DFT results

Task: estimate the r2SCAN + spin-orbit coupling result for conduction-band electrons in Nb$_{2}$NiSe$_{2}$S$_{4}$ in C2/m (remark: The undoped crystal's own electrons and holes change the coefficient by 10 μV/K or more up to 10²¹ per cm³ at 300 K, up to 10²¹ at 600 K and up to 10²¹ at 900 K, and the second set's often at heavier doping and lower temperature too. Those values hang on the overlap, and on giving electrons and holes the same relaxation time. r2SCAN can close a real gap. HSE06 gives these bands no gap).
Answer: Seebeck coefficient at room temperature and a carrier concentration of 1e+19 cm⁻³ -4 μV/K and Seebeck coefficient at room temperature and a carrier concentration of 1e+21 cm⁻³ -1 μV/K

Task: estimate the r2SCAN result for SrIrSi$_{2}$ in Cmcm.
Answer: electric field gradient V$_{zz}$ at Ir 12.7 ×10²¹ V/m² and electric field gradient asymmetry η at the iridium nucleus 0.81

Q: What does HSE06 give for the Ga$_\text{i}$ defect in ordered Ga$_{0.75}$Al$_{0.25}$P in P-43m?
A: The E(+1/+3) - E$_{VBM}$ is 0.79 eV and the E$_{CBM}$ - E(+1/+3) is 1.50 eV.

Task: estimate the r2SCAN result for Hf$_{2}$VAuN in P4/mmm.
Answer: electric field gradient V$_{zz}$ at Hf -28.1 ×10²¹ V/m², electric field gradient asymmetry η at the hafnium nucleus 0.17, Hf quadrupolar coupling magnitude 2290 MHz and highest nuclear quadrupole resonance frequency of hafnium 489 MHz

Q: What does r2SCAN with HSE06 band edges give for the K$_\text{Mg}$ defect in KMgP$_{3}$O$_{9}$ in P-6c2 (at the allowed chemical potentials that minimize its formation energy) (remark: further charges may be stable)?
A: The formation energy in the 0 charge state with the Fermi level at the valence band maximum is 2.33 eV and the formation energy in the -1 charge state with the Fermi level at the valence band maximum is 4.03 eV.

Q: What does r2SCAN give for LaPd$_{2}$Au$_{4}$ in I4/mmm?
A: The electric field gradient V$_{zz}$ at Au is 21.8 ×10²¹ V/m², the electric field gradient asymmetry η at the gold nucleus is 0.94, the Au quadrupolar coupling magnitude is 288 MHz and the highest nuclear quadrupole resonance frequency of gold is 164 MHz.

Task: estimate the r2SCAN result for Ti$_{3}$IrO in Cmcm.
Answer: electric field gradient V$_{zz}$ at Ir 23.1 ×10²¹ V/m², electric field gradient asymmetry η at the iridium nucleus 0.67, Ir quadrupolar coupling magnitude 455 MHz and highest nuclear quadrupole resonance frequency of iridium 244 MHz

Q: What does r2SCAN + spin-orbit coupling give for FeIrSi in Pnma?
A: The m$_{orb}$(Fe) for M ∥ c is 0.053 μB, the m$_{orb}$(Fe) for M ∥ b is 0.056 μB and the m$_{orb}$(Ir) for M ∥ b is 0.033 μB.

Q: What does HSE06 + spin-orbit coupling give for conduction-band electrons in half-Heusler TiIrSb?
A: The Seebeck coefficient at 900 K and a carrier concentration of 1e+18 cm⁻³ is -806 μV/K, the Seebeck coefficient at 900 K and a carrier concentration of 1e+19 cm⁻³ is -609 μV/K, the Seebeck coefficient at 900 K and a carrier concentration of 1e+20 cm⁻³ is -411 μV/K and the Seebeck coefficient at 900 K and a carrier concentration of 1e+21 cm⁻³ is -221 μV/K.

Task: estimate the r2SCAN result for Na$_{2}$LiIrO$_{4}$ in P2/m.
Answer: Ir quadrupolar coupling magnitude 277 MHz and highest nuclear quadrupole resonance frequency of iridium 144 MHz

Q: What does r2SCAN give for Co$_{3}$Ni$_{12}$Al in P4/mmm?
A: The avg. Bader charge (Co) is 0.24 e, the avg. Bader charge (Ni) is -0.23 e and the avg. Bader charge (Al) is 2.05 e.

Q: What does HSE06 + spin-orbit coupling give for MgIn2Te4 in I-4?
A: The intrinsic Seebeck coefficient along the c axis at 900 K is -38 μV/K.

Q: What does r2SCAN give for Cu$_{3}$ZnF$_{8}$ in P1?
A: The hole effective mass at 3° from the b axis is 6.0 m_e and the hole effective mass at 8° from the normal to the bc plane is 43 m_e.

Q: What does r2SCAN+rVV10 give for the 197Au Mössbauer effect in Ba$_{2}$RhAuN in P4/mmm?
A: The quadrupole splitting ΔE$_{Q}$ of Au is -0.37 mm/s, the electric field gradient V$_{zz}$ at Au is -3.53 ×10²¹ V/m² and the electric field gradient asymmetry η at the gold nucleus is 0.00.

Task: estimate the r2SCAN result for CuZr on amorphous SiO2 (remark: a learned potential made the glass).
Answer: unrelaxed W$_{ad}$ 1.898 J/m2

Q: What does r2SCAN give for Sr$_{4}$ZnAl in P4/mmm?
A: The DOS at the Fermi level is 0.55 per eV per atom.

Task: estimate the r2SCAN+rVV10 result for Tl2CrNp2S6 in C2/m.
Answer: DOS-weighted average of E − E$_{VBM}$ over occupied Tl 6s states -5.05 eV, DOS-weighted average of E − E$_{VBM}$ over occupied Cr 3d states -2.79 eV, DOS-weighted average of E − E$_{VBM}$ over occupied Np 5f states -1.00 eV and DOS-weighted average of E − E$_{VBM}$ over occupied S 3p states -3.16 eV

Task: estimate the r2SCAN result for MoCrCo$_{2}$ in Fm-3m.
Answer: D$_{sw}$ 344 meV Å² and exchange stiffness 16 pJ/m

Q: What does r2SCAN + spin-orbit coupling give for NbCo$_{5}$Ga$_{4}$ in P4/mmm?
A: The MCA constant is 0.24 MJ/m³ and the magnetocrystalline energy is 0.036 meV per magnetic atom.

Task: estimate the r2SCAN result for the MnSi/Si (110) interface, with segregated Al.
Answer: interface energy E$_{int}$ 1.43 J/m2

Task: estimate the r2SCAN result for the 197Au Mössbauer effect in Pd$_{3}$AuAl$_{4}$ in R3.
Answer: quadrupole splitting ΔE$_{Q}$ of Au -0.22 mm/s, electric field gradient V$_{zz}$ at Au -2.11 ×10²¹ V/m² and electric field gradient asymmetry η at the gold nucleus 0.00

Q: What does r2SCAN + spin-orbit coupling give for conduction-band electrons in Sr$_{3}$(BO$_{3}$)As in P6$_{3}$/mmc?
A: The maximum power factor per unit relaxation time (PF/τ) at room temperature is 11 ×10¹⁰ W/(m K² s).

Task: estimate the r2SCAN result for B2 TmMg in Pm-3m.
Answer: formation energy from the elements -0.1 eV atom⁻¹

Task: estimate the r2SCAN with HSE06 band edges result for the Cl$_\text{O}$ defect in Sr$_{3}$O(CO$_{4}$) in I4/mcm (16l Wyckoff site, x = 0.12, y = 0.62, z = 0.33, chemical potential limit most favouring the defect).
Answer: midgap formation energy 2.17 eV